Computed values

Task: estimate the CCSD(T)//ωB97X-D3(BJ) result for the gas-phase ion-pair formation e⁻ + GeCl3(O2CH) → GeCl3⁻ + O2CH⁺ (rearranged) + e⁻ (remark: not checked against measurements).
Answer: thermochemical threshold energy at 0 K 7.63 eV